Calculated properties

Q: What does PBE0-D3(BJ) give for the gas-phase reaction ScCp2Br → ScCp2 + Br?
A: The Sc-Br distance to the leaving ligand in the reactant is 2.529 Å, the total Wiberg-Mayer bond order to the leaving ligand is 0.78, the relaxed force constant of the bond that breaks is 128 N/m, the Bader charge on the leaving ligand in the reactant is -0.72 e and the electronic dissociation energy to unrelaxed fragments is 462 kJ/mol.

Task: estimate the r2SCAN meta-GGA result for an extra Mg atom in organosilicate glass (SiCOH) with CH2 as a quarter of its bridges (charge 0, mean over cells) (remark: the glass is a bond-switching model; charge or spin leaves the guest in some cells).
Answer: Bader charge of Mg (at the transition state of migration) 1.69 e, net spin moment (at the transition state of migration) 0 μB, distance from Mg to its nearest atom (at the transition state of migration) 1.68 Å and strain energy of the glass (at the transition state of migration) 6.12 eV

Task: estimate the HSE06 hybrid DFT result for wurtzite-type AlN with iron substituted on 16.7% of the cation sites (stress-free, one quasi-random Al40Fe8N48 cell) (remark: an electronic state is unsure).
Answer: longitudinal sound speed along c at open circuit 10.24 km/s

Q: What does PBEsol + Kubo-Greenwood give for randomly placed Al atoms on Sc sites in ScAl$_{2}$ in Fd$\bar{3}$m (5.9 per 100 lattice sites, or 18% of the Sc sites, atoms at rest, averaged over directions) (remark: not checked against measurements)?
A: The residual resistivity is 69.1 μΩ cm and the residual resistivity per defect concentration is 12 μΩ cm per % of sites.

Q: What does LC-ωPBE-D3(BJ)/SMD//B3LYP-D4 give for Si-Si bond oxidation by H$_{2}$O$_{2}$ in water (silicon cluster model Si(SiH$_{3}$)(OH)F-SiH$_{3}$) (3 further explicit waters, etchant at 1 mol/L, multistep oxidation) (remark: this method missed its lab check; the change with temperature is unreliable)?
A: The log10 of the Eyring rate per bond in s⁻¹ (80 °C, 1 mol/L of etchant) is -5.5.

Task: estimate the r2SCAN meta-GGA result for Pd on Mo's site at the top of the slip by 1/2[11-1] on (112) in Mo in Im$\bar{3}$m (remark: not checked against measurements).
Answer: segregation energy (on the site nearest the fault plane, negative if bound) -1.025 eV

Q: What does DD-PBE0 on HSE06 geometries give for $\mathrm{V_{O}}$ in α-quartz GeO$_{2}$ (charge +1, spin 1/2, about C1 symmetry, nucleus: Ge with 4 O at 1.74 to 1.75 Å, 3.18 Å from the atom with the most spin) (remark: this charge is never the stable one; the isotropic part lacks core polarization)?
A: The isotropic ⁷³Ge hyperfine coupling a is -22.8 MHz and the axial ⁷³Ge hyperfine coupling b (A∥ = a + 2b) is -1.13 MHz.

Q: What does r2SCAN with HSE06 band edges give for $\mathrm{Ti_{Al}}$ in zinc-blende AlP (in the growth that favours it most, with chemical potentials relative to the elements of -1.31 eV for Ti and -0.16 eV for Al) (remark: the defect may not keep this charge in a larger cell; not checked against measurements)?
A: The formation energy with Fermi level at valence band top (charge -2) is 7.45 eV.

Q: What does RPBE//rev-vdW-DF2 give for an adlayer of C6H6 on Si/Ti-terminated C54-TiSi2(131) (axes a < b < c) (1.84 nm² cell) (remark: not checked against measurements; at best metastable in rev-vdW-DF2; a forced packing, past saturation)?
A: The mean adsorption energy per adsorbate (negative if bound) (3.3 per nm²) is 0.69 eV.

Q: What does RPBE on rescaled r2SCAN geometries give for the Al-N pair (Al on Cu's site and interstitial N) in Cu in Fm$\bar{3}$m (108-site supercell, 3.23 Å apart, sharing 3 host neighbours, N beside 6 Cu) (remark: not checked against measurements)?
A: The binding energy (positive if they attract) is -0.050 eV.

Q: What does RPBE//rev-vdW-DF2 give for CH2C(CH)N adsorbed on Si-terminated TaSi2(10-12) (remark: the same calculation in rev-vdW-DF2 missed its lab check)?
A: The formation energy (against CH4(g), NH3(g) and H2(g)) is 4.37 eV.

Task: estimate the PBEsol (partly with r2SCAN force constants) + T-matrix and Boltzmann transport result for $\mathrm{C_{O}}$ in MgO in Fm$\bar{3}$m (charge +4, C relaxed off the site, like an interstitial beside a vacancy, no free-carrier scattering) (remark: the same calculation in r2SCAN missed its lab check on dopants that give free carriers; the defect's scattering is probably a little low).
Answer: threshold defect concentration (lowering the lattice thermal conductivity at 300 K by 10%) 1.2e+19 cm⁻³ and threshold defect concentration (lowering the lattice thermal conductivity at 300 K by 50%) 1.6e+20 cm⁻³